Simulation summary

Within LDA, rutile-phase TiO$_2$ ((101) film coherently strained to RuO$_2$, space group P21/c, ideal rutile axes) (remark: the same calculation in r2SCAN+rVV10 missed its lab check; r2SCAN+rVV10 missed a lab check of how strain shifts anatase's soft mode; undoped rutile TiO2 comes out much too soft) is found to have an ω$_{soft}$ (E ∥ a) of 128 cm^-1, a polar soft-mode frequency ω$_{SM}$ along b of 161 cm^-1, a soft-mode frequency along the c axis of 128 cm^-1, a soft-mode fraction of the ionic dielectric tensor component ε$_{ion}$,aa of 0.82, a fraction of the b-axis ionic permittivity due to the soft mode of 0.92 and a soft-mode fraction of the ionic dielectric tensor component ε$_{ion}$,cc of 0.30.
Within r²SCAN+rVV10, perovskite CaTiO$_3$:La,Ga (1 La_Ca + 1 Ga_Ti per 8 f.u.) (single SQS, zero stress, space group P1, pseudocubic axes with a ≤ b ≤ c) (remark: this method missed its lab check; the cell is polar, so this may be a frozen ferroelectric's response) is found to have an ω$_{soft}$ (E ∥ a) of 131 cm^-1, a polar soft-mode frequency ω$_{SM}$ along b of 73 cm^-1, a soft-mode frequency along the c axis of 91 cm^-1, a soft-mode fraction of the ionic dielectric tensor component ε$_{ion}$,aa of 0.50, a fraction of the b-axis ionic permittivity due to the soft mode of 0.65 and a soft-mode fraction of the ionic dielectric tensor component ε$_{ion}$,cc of 0.11.
Within LDA, the 8-formula-unit SrTiO$_3$ perovskite supercell with 5 Sn substituted for Ti (single SQS, zero stress, space group P1, pseudocubic axes with a ≤ b ≤ c) (remark: the same calculation in r2SCAN+rVV10 missed its lab check; the cell is polar, so this may be a frozen ferroelectric's response; omits the quantum motion that keeps real SrTiO3 non-polar) is found to have an ω$_{soft}$ (E ∥ a) of 127 cm^-1, a polar soft-mode frequency ω$_{SM}$ along b of 213 cm^-1, a soft-mode frequency along the c axis of 236 cm^-1, a soft-mode fraction of the ionic dielectric tensor component ε$_{ion}$,aa of 0.14, a fraction of the b-axis ionic permittivity due to the soft mode of 0.19 and a soft-mode fraction of the ionic dielectric tensor component ε$_{ion}$,cc of 0.15.
CaZrO$_3$ in its perovskite form ((001) film, biaxial ε$_∥$ = 0%, SG Pnma, pc axes a ≤ b) was studied in r²SCAN+rVV10 (remark: this method missed its lab check; r2SCAN+rVV10 missed a lab check of how strain shifts anatase's soft mode), where its ω$_{soft}$ (E ∥ a) equals 184 cm^-1, its polar soft-mode frequency ω$_{SM}$ along b equals 94 cm^-1, its soft-mode frequency along the c axis equals 184 cm^-1, its soft-mode fraction of the ionic dielectric tensor component ε$_{ion}$,aa equals 0.14, its fraction of the b-axis ionic permittivity due to the soft mode equals 0.57 and its soft-mode fraction of the ionic dielectric tensor component ε$_{ion}$,cc equals 0.15.
the 8-formula-unit SrTiO$_3$ perovskite supercell with 4 Ca substituted for Sr (epitaxial (001) film, in-plane biaxial strain of +1%, single quasirandom supercell in space group Pm, a ≤ b in pseudocubic notation) was studied in LDA (remark: the same calculation in r2SCAN+rVV10 missed its lab check; the perovskite cell's tilts and polarity may come from its cation order; for one orientation of the dopants; the cell is polar, so this may be a frozen ferroelectric's response; r2SCAN+rVV10 missed a lab check of how strain shifts anatase's soft mode; omits the quantum motion that keeps real SrTiO3 non-polar), where its ω$_{soft}$ (E ∥ a) equals 129 cm^-1, its polar soft-mode frequency ω$_{SM}$ along b equals 61 cm^-1, its soft-mode frequency along the c axis equals 103 cm^-1, its soft-mode fraction of the ionic dielectric tensor component ε$_{ion}$,aa equals 0.12, its fraction of the b-axis ionic permittivity due to the soft mode equals 0.59 and its soft-mode fraction of the ionic dielectric tensor component ε$_{ion}$,cc equals 0.24.
a TiO$_2$/SiO$_2$ superlattice (rutile phase, (110) stacking) (1 and 1 cation planes in turn, stress-free, space group Pmm2, the ideal rutile cell's axes a ≤ b) was studied in r²SCAN+rVV10 (remark: this method missed its lab check; the cell is polar, so this may be a frozen ferroelectric's response; undoped rutile TiO2 comes out much too soft), where its ω$_{soft}$ (E ∥ a) equals 205 cm^-1, its polar soft-mode frequency ω$_{SM}$ along b equals 205 cm^-1, its soft-mode frequency along the c axis equals 120 cm^-1, its soft-mode fraction of the ionic dielectric tensor component ε$_{ion}$,aa equals 0.49, its fraction of the b-axis ionic permittivity due to the soft mode equals 0.49 and its soft-mode fraction of the ionic dielectric tensor component ε$_{ion}$,cc equals 0.37.
rutile-phase TiO$_2$ ((100) film at -1% biaxial strain, space group Pnnm, the ideal rutile cell's axes) was studied in PBEsol (remark: the same calculation in r2SCAN+rVV10 missed its lab check; its symmetry isn't settled; r2SCAN+rVV10 missed a lab check of how strain shifts anatase's soft mode; undoped rutile TiO2 comes out much too soft), where its ω$_{soft}$ (E ∥ a) equals 93 cm^-1, its polar soft-mode frequency ω$_{SM}$ along b equals 113 cm^-1, its soft-mode frequency along the c axis equals 99 cm^-1, its soft-mode fraction of the ionic dielectric tensor component ε$_{ion}$,aa equals 0.99, its fraction of the b-axis ionic permittivity due to the soft mode equals 0.98 and its soft-mode fraction of the ionic dielectric tensor component ε$_{ion}$,cc equals 1.
Within PBEsol, anatase TiO$_2$:Zn (1 Zn replacing Ti, 1 O vacancy, 12-formula-unit cell) (lowest-energy configuration found, zero stress, space group Cm, ideal anatase axes with a ≤ b) (remark: the same calculation in r2SCAN+rVV10 missed its lab check) is found to have an ω$_{soft}$ (E ∥ a) of 239 cm^-1, a polar soft-mode frequency ω$_{SM}$ along b of 115 cm^-1, a soft-mode frequency along the c axis of 317 cm^-1, a soft-mode fraction of the ionic dielectric tensor component ε$_{ion}$,aa of 0.39, a fraction of the b-axis ionic permittivity due to the soft mode of 0.15 and a soft-mode fraction of the ionic dielectric tensor component ε$_{ion}$,cc of 0.12.